[r²SCAN] RbIrP (P4/nmm): r2SCAN square-wire resistivity ρ (w = 8 nm, T = 300 K) = 37.3 micro-ohm cm